optB88-vdW//rev-vdW-DF2 predicts that the reaction Ir(cyclo[C(CHCH3)CHCHCHCH])(cod)* → Ir(cod)* + cyclo[C(CHCH3)CHCHCHCH]* on Ir(211) (cod: 1,5-cyclooctadiene) (remark: the same calculation in rev-vdW-DF2 missed its lab check; an adsorbate's ring lies on the surface, and has nearly left its metal) has an activation barrier relative to the adsorbed reactant of 0.57 eV.